Simulation summary

With GGA-PBEsol, we obtain for intermetallic SrAg₅Ga (I4̄m2) (remark: without LO-TO splitting) a top optical phonon of 187 cm-1.
Calculations on gallium aluminum bismuth antimonide (GaAlBiSb) (Cc) with SOGGA (remark: without LO-TO splitting) yield a top optical phonon of 307 cm-1.
With GGA-PBEsol, we obtain for lanthanum iridium phosphide (LaIrP) (I4₁md) (remark: without LO-TO splitting) a top optical phonon of 343 cm-1.
Calculations on intermetallic NbVFe (Imma) (-2.4% (010) biaxial strain) with PET-OMat-S (machine-learned potential) (remark: without LO-TO splitting) yield a top optical phonon of 380 cm-1.
Calculations on GeTe₂ (I4/mmm) with r2SCAN+rVV10 (remark: without LO-TO splitting) yield a top optical phonon of 179 cm-1.
Calculations on ordered Nb₀.₅Ta₀.₅Mo₂ (Cmmm) ([100]–[001] shear strain: +4.5%) with HSE06 hybrid DFT (remark: without LO-TO splitting) yield a top optical phonon of 284 cm-1.
Calculations on hafnium zirconium tantalum nitride (HfZrTa₂N₄) (Pmm2) with GGA-PBEsol (remark: without LO-TO splitting) yield a top optical phonon of 660 cm-1.
With GGA-PBEsol, we obtain for rubidium silver oxide (Rb₃AgO₂) (Ibam) (remark: without LO-TO splitting) a top optical phonon of 432 cm-1.